Simulation summary

tetragonal HfMn2H2 (space group I-4), u: 5.4, double counting: fixed, bands: r2scan, kelvin: 600 / r²SCAN+DMFT at 600 K with U = 5.4 eV and a fixed double counting / magnetic ions' share of the states at the poorer edge of the gap by DMFT, taken as 0 if there is no gap or a wide band sets it 0.00 %
C14 Laves phase TaFe2 / PBEsol+DMFT at 600 K with a fixed double counting / magnetic ions' share of the states at the poorer edge of the gap by DMFT, taken as 0 if there is no gap or a wide band sets it 0.00 %
MnFePd2 (space group P4/mmm), double counting: fixed, bands: pbesol, kelvin: 600 / PBEsol+DMFT at 600 K with a fixed double counting / magnetic ions' share of the states at the poorer edge of the gap by DMFT, taken as 0 if there is no gap or a wide band sets it 0.00 % / mean lasting moment of the Mn atoms by DMFT 3.92 μB
Co7Pt (space group Fm-3m), double counting: fixed, bands: pbesol, kelvin: 600 / PBEsol+DMFT at 600 K with a fixed double counting / magnetic ions' share of the states at the poorer edge of the gap by DMFT, taken as 0 if there is no gap or a wide band sets it 0.00 %